Simulation summary

RPBE run on Bi5 Si3 (Pm-3m) (remark: doubtful) finished: average DOS within approximately ±0.4 eV of the Fermi level = 0.506 states/eV per atom
r2SCAN meta-GGA run on B2 LaZn, In-for-Zn substitution (InZn), 1 in 16 finished: average DOS within approximately ±0.4 eV of the Fermi level = 0.928 states/eV per atom
DFT (PBEsol) run on Heusler TiCo2Sn, Ni-for-Co substitution (NiCo), 25% Ni finished: average DOS within approximately ±0.4 eV of the Fermi level = 0.734 states/eV per atom, net magnetic moment of the simulation cell (spin only) = 2.727 μ_B, largest local magnetic moment (spin contribution) = 1.097 μ_B
DFT (PBE) run on C1 N2 Nb1 Ti2 (Immm) finished: average DOS within approximately ±0.4 eV of the Fermi level = 0.368 states/eV per atom